Computed values

With LAK on r²SCAN geometries, we obtain for an O atom (bonded to 2 Ga and 2 Zn; 3.71 Å from the defect) at interstitial H (charge +1; as a hydroxyl; nearest metals Ga at 2.4 Å, Ga at 2.5 Å, Zn at 2.6 Å, Zn at 2.7 Å and Ga at 2.9 Å) in amorphous In-Ga-Zn oxide (In:Ga:Zn = 1:3:6) (remark: such values missed their lab check; a learned potential made the glass) a ¹⁷O quadrupolar coupling constant C_Q of 3.74 MHz.
With LAK on r²SCAN geometries, we obtain for an O atom (bonded to 1 In and 2 Ga; 3.93 Å from the defect) at interstitial H (charge -1; as a hydroxyl; nearest metals Ga at 2.5 Å, Ga at 2.6 Å, In at 2.8 Å, Ga at 2.8 Å and Ga at 3.6 Å) in amorphous oxide with a metal composition of In:Ga:Zn = 1:4:1 (remark: such values missed their lab check; a learned potential made the glass; metals trap two of the electrons, and in HSE06 such forms are almost never as stable as charge +1) a ¹⁷O quadrupolar coupling constant C_Q of 3.08 MHz.
With r²SCAN, we obtain for an O atom (bonded to 2 In and 1 Ga; to 3 In and 1 Ga without the defect; 2.47 Å from the defect) at interstitial H (charge -1; as a hydroxyl; nearest metals Ga at 2.3 Å, In at 2.4 Å, In at 2.5 Å, In at 2.7 Å and In at 2.8 Å) in a-InGaO (In:Ga = 2:1) (remark: such values missed their lab check; a learned potential made the glass; it may ionize in a larger cell; metals trap two of the electrons, and in HSE06 such forms are almost never as stable as charge +1) a ¹⁷O quadrupolar coupling constant C_Q of 3.54 MHz and an electric-field-gradient (EFG) asymmetry η of 0.73.
With LAK on r²SCAN geometries, we obtain for an O atom (bonded to 1 Ga and 2 Zn; 3.14 Å from the defect) at an O vacancy with one H 2.1 Å away (charge -1; as H on metal; the missing O was bonded to 1 Ga and 3 Zn; the metals nearest to the vacant site are Ga at 1.5 Å, Zn at 1.7 Å, Zn at 1.8 Å, Zn at 2.0 Å and Zn at 3.3 Å) in amorphous oxide with a metal composition of In:Ga:Zn = 1:1:2 (remark: such values missed their lab check; a learned potential made the glass; it may ionize in a larger cell; metals trap two of the electrons, and in HSE06 such forms are almost never as stable as charge +1) a ¹⁷O quadrupolar coupling constant C_Q of 4.50 MHz.